Q: What does rMS-RPBEl give for a Pt-for-Ag substitution (Pt_Ag) in tetragonal AgSnY2 (P4/mmm, No. 123) (dopant: Pt, 25%)?
A: The density of states within about 0.4 eV of the Fermi level is 0.681 states/eV per atom.